Simulation summary

MACE-MPA-0 (machine-learned potential) run on Ba3Bi2O6 (I4/mmm), on the lattice of Ba3In2O6 finished: elastic constant C44 = 29.97 GPa, Poisson's ratio (Hill average) = 0.305, longitudinal speed of sound in a polycrystal = 4.607 km/s, transverse speed of sound in a polycrystal = 2.438 km/s, elastic Debye temperature = 309.0 K
PBE run on trigonal Cd3S2Se (P3m1), (0001) biaxial strain, ε = -1% finished: energy relative to the unstrained cell = 1.779 meV/atom, mean in-plane stress, positive in tension = -0.895 GPa